DFT results

1. isolated neutral Zn–Y diatomic system, lowest-lying state found, taken as positive with the positive pole at Y: scalar-relativistic r2SCAN dipole moment μ at an interatomic distance of 2 Å 1.89 D, dipole moment μ at an interatomic distance of 2.2 Å 1.78 D, dipole moment μ at an interatomic distance of 2.4 Å 1.79 D, dipole moment μ at an interatomic distance of 2.6 Å 1.83 D, dipole moment μ at an interatomic distance of 2.8 Å 0.21 D
2. SiF3I/C54-TiSi2(131) (Si/Ti-terminated, axis convention a < b < c): detailed balance with unit sticking on rev-vdW-DF2 (remark: this method missed its lab check on binding energies) log10(k_des/s⁻¹) at 200 °C 7.6, log10(k_des/s⁻¹) at 300 °C 9.0, log10(k_des/s⁻¹) at 400 °C 10.0
3. clean (110) facet of W, reaction H2 → H* + H*, 1.13 nm² periodic slab model: optB88-vdW//r2SCAN+rVV10 (remark: not checked against measurements) adsorbed-product state energy with respect to the isolated reactants -1.34 eV
4. Pd2Zn intermetallic in No. 62, structure optimized with r2SCAN, axes chosen so that c > a > b: HSE areal ballistic conductance for transport normal to the (111) plane 0.415 ×10¹⁵ S/m²
5. uncovered (111) face of rhodium, C atom (in C2H5Zn; bonded to 2 H, C and Zn) of reacted ZnEt2 (split into C2H5Zn (on Rh) and C2H5 (on Rh)), adsorbed at an areal density of 1.01/nm²: r2SCAN on r2SCAN+rVV10 geometries (remark: other products may be lower; a charge-transfer final state, so the main line may lie higher) net Bader charge of the core-ionized carbon atom, core-hole charge included -1.11 e, increase in the adsorbate's Bader electron population with the core hole (an overestimate of the charge transfer) 0.66
6. CHOH* dissociation to COH* and H* on NiSi(010) with mixed Ni/Si termination (indexed with b < a < c): harmonic transition-state theory on RPBE//rev-vdW-DF2 log10(k1/s⁻¹), forward step, T = 200 °C 5.4, log10(k1/s⁻¹), forward step, T = 300 °C 6.9, log10(k1/s⁻¹), forward step, T = 400 °C 8.0, log10 kb (s⁻¹ per site, unit coverages) at 300 °C 7.5
7. sinoite (Si2N2O), point defect C_{N}, charge 0, spin 1/2, about C1 symmetry, nucleus: Si with 1 O at 1.63 Å, 2 N at 1.72 to 1.73 Å and 1 C at 1.80 Å, 1.8 Å from the atom with the most spin, mean of 2 alike: HSE N↑ − N↓ in the atom's Voronoi cell 0.016 electrons, s-orbital spin population in the atom's PAW sphere -0.004 electrons, p contribution to the site's PAW-sphere spin magnetisation -0.005 electrons, d-projected spin magnetization within the atom's PAW sphere 0.009 electrons
8. amorphous InZnO_x (In/Zn = 5/1), O atom (bonded to 3 In and 1 Zn at 2.04 to 2.24 Å), quenched structure 1, no defects: r²SCAN (remark: such values missed their lab check; a learned potential made the glass) ¹⁷O C_Q -2.74 MHz, EFG tensor asymmetry 0.87
9. reaction intermediate of AlCl3 + AlH(CH3)2 → AlHCl2 + Al(CH3)2Cl (ligand exchange, gas phase), singlet, with both the reactant and the product bonds: ωB97X-D3(BJ) entropy relative to the separated reactants at 298 K and 1 bar -167.2 J/(mol K), internuclear distance R(Al–Al) of the extra bond between the two reacting species 2.78 Å, Mayer bond order of the additional Al–Al bond between the two reactants 0.20, q_Hirshfeld (first reactant fragment) -0.06 e
10. aqueous Zr–O hydrolysis (cluster: Zr(OH)3-OZr(OH)3, model for: ZrO2, reagent: H2O, assisting species: NH3), extra explicit H2O: 3, etchant: 1 mol/L, reaction type: hydrolysis: ωB97M-V/SMD//B3LYP-D4 (remark: this method missed its lab check; the change with temperature is unreliable; rough, as its top isn't a saddle; the metal has fewer neighbors than in many solids, so may react far more easily than its film; the metal may hold too few waters; ωB97M-V's barriers on metals are below measured ones; forms with a further bridge, which can be much lower, were left out) Gibbs free energy barrier at 80 °C (largest rise from the reactants or any preceding minimum) 50.3 kJ mol⁻¹, base-10 logarithm of the per-bond Eyring rate in s⁻¹ at 80 °C and an etchant concentration of 1 mol L⁻¹ 5.4
11. the reactant complex of the gas-phase addition WO2Cl2 + NH3 → W(NH2O)(OH)Cl2, singlet: ωB97M-V//ωB97X-D3(BJ) (remark: not checked against measurements; strong spin-orbit coupling is left out) enthalpy relative to the separated reactants at 298 K -81.8 kJ mol⁻¹
12. CCHCHCCCHO* + O* -> CCHCHCCCO* + OH* on Ir (211): r2SCAN+rVV10//rev-vdW-DF2 (remark: not checked against measurements) energy of reaction with all species adsorbed separately 0.09 eV
13. gaseous GeEtCl⁺, doublet, cation of: chloro(ethyl)germanium: ωB97X-D3(BJ) Hirshfeld atomic charge of Ge 0.69 e, Hirshfeld charge of the ethyl ligand 0.28 e, Hirshfeld atomic charge of Cl 0.03 e, Hirshfeld ρs(Ge) 0.51, net Hirshfeld spin population (α − β) on CH2CH3 0.38, Hirshfeld ρs(Cl) 0.10
14. low-density a-InGaZnO4 (ρ = 4.75 g/cm³), Zn atom (bonded to 4 O at 1.96 to 2.04 Å), quenched structure 7, no defects: r2SCAN with semicore states (remark: such values missed their lab check; a learned potential made the glass) ⁶⁷Zn NMR quadrupolar coupling parameter C_Q -13.1 MHz
15. 5-atom Ru cluster on TiN(111) capped by 1 ML NH occupying the N sites of the following layer, before reaction with the surface: RPBE (remark: the same calculation in r2SCAN+rVV10 missed its lab check; a much lower form may have been missed; rests on an intact structure that is metastable against reacting with the surface; an idealized termination) energy of the heaped or upright form less the flat-lying form -4.30 eV
16. near-interface V_O in a HfO2/SiO2/Si(001) heterostructure, 0.7 Å into the amorphous SiO2 from interface 1, the upper (001) face of Si against SiO2, total charge 0, reaction: Si-Si + HF → Si-F + H-Si: r2SCAN+rVV10 (remark: one path at one site in one model; an end point may not be fully relaxed; the reactants have a lower arrangement; not checked against measurements) activation energy of the forward reaction 1.09 eV, EFS − EIS -1.68 eV
17. oxygen-vacancy–nitrogen complex near the interface of an amorphous Al2O3 film on amorphous InGaZnO4, z = 0.7 Å into amorphous InGaZnO4, with z = 0 at interface 2: HSE (remark: one site in one model) net spin moment, q = 0 1 μ_B, N–Al bond length, the shortest bond of the N atom, in charge state 0 1.827 Å, IAO atomic charge of N for the defect in charge state 0 -0.70 e, highest Hirshfeld atomic spin density, on N, q = 0 0.75 μ_B
18. cobalt silicide CoSi2 in No. 225, vacancy-mediated titanium diffusion, on the Co sublattice, in a pair with one Co vacancy: r²SCAN (remark: not checked against measurements; an upper bound; activation energies built on it missed their lab check) migration barrier in all three dimensions 2.57 eV, maximum saddle-point energy of the dopant-moving jumps, with the lowest dopant–vacancy pair as zero 1.74 eV
19. gas-phase reaction [Li(OtBu)]2 → 2 Li(OtBu): a collision-limit estimate on PBE0-D3(BJ) (remark: not checked against measurements) log10(k∞,max/s⁻¹) at 200 °C -9.8, log10(k∞,max/s⁻¹) at 300 °C -5.0, log10(k∞,max/s⁻¹) at 400 °C -1.6
20. elementary step HI* + * → H* + I* on Ru(0001) with 5.9 I/nm² pre-adsorbed, periodic surface cell of 1.02 square nanometres: harmonic transition-state theory on rev-vdW-DF2 (remark: this method missed its lab check on clean surfaces' barriers; the saddle is mainly another motion than the bond's breaking) log10(k1/s⁻¹), forward step, T = 200 °C 11.4, log10(k1/s⁻¹), forward step, T = 300 °C 11.8, log10(k1/s⁻¹), forward step, T = 400 °C 12.0, log10 kb (s⁻¹ per site, unit coverages) at 300 °C 2.3
21. amorphous In-Zn oxide (In:Zn = 1:5), Zn atom (neighbours O at 1.96, 2.02 and 2.03 Å; H at 1.66 Å; nearest metal Zn at 2.83 Å; 1.66 Å from the defect) at an O vacancy holding one H (charge +1; as H on metal; the missing O was bonded to 4 Zn; nearest metals Zn at 2.0 Å, Zn at 2.1 Å, Zn at 2.2 Å, Zn at 2.6 Å and Zn at 3.6 Å): HSE06 ΔSCF on r2SCAN geometries (remark: not checked against measurements; a learned potential made the glass; includes a lasting rearrangement of the glass; without the cell's charged background, about 0.2 eV higher per unit of positive charge) ΔBE(Zn 2p) relative to the Zn mean in the defect-free film 0.32 eV
22. aqueous-phase Ge–H bond breaking induced by HF2⁻ in the GeH(SiH3)F–H cluster representing SiGe, 1 M etchant, 3 more waters treated explicitly, associative channel: ωB97M-V/C-PCM//B3LYP-D4 (remark: this method missed its lab check) G_rel of the reactant complex (RC) at 25 °C, with the infinitely separated reactants set to zero 15.2 kJ mol⁻¹, G_rel of the intermediate (adduct, 25 °C, separated reactants as reference) 14.7 kJ mol⁻¹, Gibbs energy change from the separated reactants to transition state 2 (Ge–H bond scission accompanied by hydrogen transfer) at 25 °C 119.7 kJ mol⁻¹, product-complex free energy at 25 °C, referenced to the free reactants -8.8 kJ mol⁻¹
23. 4H-SiC in No. 186, point defect S_{Si}, at the k site of Si, total magnetic moment 1 μ_B for q = -1 and 0 μ_B for q = -2: HISS (remark: such values missed their lab check) free-to-bound emission linewidth at 0 K (hole capture in charge state -2) 0.44 eV
24. antipolar orthorhombic (Pbca) ZrO2 with Gd on 12.5% of the cation sites, Ti on 6.25% of the cation sites and compensating vacancies on 3.12% of the O sites, stress-free, one quasi-random Zr26Gd4Ti2O62 cell: r2SCAN+rVV10 (remark: not checked against measurements) short lattice constant of the pseudocubic cell 5.077 Å, middle pseudocubic lattice parameter 5.136 Å, longest pseudocubic lattice parameter 5.272 Å
25. rutile TiO2 in No. 136, point defect Nb_{Ti}: r2SCAN with HSE06 band edges + a polaron self-interaction correction (remark: less sure for a partly filled d or f shell; the host's gap is unsure; this method missed its lab check) (0/+1) donor level above the valence band 3.21 eV, (0/+1) donor level below the conduction band 0.17 eV [measured: TiO2 (phase not stated): defect level below the conduction band = 0.05 eV (for Nb, donor, approximate ionization energy), defect level below the conduction band = 0.2 eV (for Nb, donor, impurity ionisation energy)]
26. the aqueous equilibrium [Ni(H2O)6]²⁺ + C3H3NS ⇌ [Ni(C3H3NS)(H2O)5]²⁺ + H2O, ligand, in any protonation state: thiazole: ωB97M-V/SMD//B3LYP-D4 with no outer waters (remark: this method missed its lab check; the method's mean absolute error on like measurements is 8.1 log units) log₁₀ K_bind (25 °C) 2.6, standard molar Gibbs energy of reaction at 25 °C -14.7 kJ mol⁻¹
27. gaseous Ru(CO)2(PMe3), name: dicarbonyl(trimethylphosphine)ruthenium: ωB97M-V//ωB97X-D3(BJ) spin multiplicity of the ground state 1
28. amorphous indium gallium zinc oxide with an atomic ratio of In:Ga:Zn = 1:1:4, O atom (bonded to 1 In and 2 Zn; 3.86 Å from the defect) at an O vacancy holding one H (charge +1; as H on metal; the missing O was bonded to 1 Ga and 2 Zn; nearest metals Ga at 1.7 Å, Zn at 1.9 Å, Zn at 2.9 Å, Ga at 3.4 Å and Zn at 3.4 Å): LAK on r2SCAN geometries (remark: such values missed their lab check; a learned potential made the glass) ¹⁷O C_Q -2.90 MHz
29. gas-phase Si(O)H fragmenting into SiO and atomic hydrogen: B2GP-PLYP-D3(BJ)//ωB97X-D3(BJ) (remark: not checked against measurements) bond dissociation energy D_0 0.90 eV
30. CsCl-type RuAl(110) / CsCl-type IrAl(110) junction, bottom-to-top order, ≤0.2% strain, close-packed directions aligned: r²SCAN (remark: an idealized interface) interlayer spacing (between the lower RuAl and the upper IrAl) 2.11 Å, shortest Al-Al distance (between the lower RuAl and the upper IrAl) 2.98 Å, closest contact between aluminum in the RuAl below and iridium in the IrAl above 2.65 Å, closest contact between ruthenium in the RuAl below and aluminum in the IrAl above 2.52 Å, closest contact between ruthenium in the RuAl below and iridium in the IrAl above 2.99 Å
31. amorphous In-Ga-Zn oxide (In:Ga:Zn = 2:1:1), O atom (neighbours Zn at 1.90 Å (which has 4 O), Zn at 1.96 Å (4 O), Zn at 1.97 Å (3 O), In at 2.19 Å (6 O); H at 2.14 Å; 2.02 Å from the defect) at an O vacancy holding one H (charge -1; as H on metal; the missing O was bonded to 1 Ga and 2 Zn; nearest metals Zn at 1.6 Å, Ga at 1.6 Å, Zn at 2.2 Å, Zn at 2.6 Å and In at 3.3 Å): LAK ΔSCF on r2SCAN geometries (remark: not checked against measurements; a learned potential made the glass; the structure isn't a minimum in HSE06; it may ionize in a larger cell; metals trap two of the electrons, and in HSE06 such forms are almost never as stable as charge +1; without the cell's charged background, about 0.2 eV higher per unit of positive charge) ΔBE(O 1s) relative to the O mean in the defect-free film -0.57 eV
32. amorphous HfO2 with 6.7 OH per nm², O atom (bonded to O and 2 Hf of the surface) of adsorbed atomic O, coverage 0.84 per nm²: r2SCAN on r2SCAN+rVV10 geometries (remark: one small patch, and a learned potential made the glass; a bond of the surface opens) ground-state partial charge on O from Bader analysis -0.68 e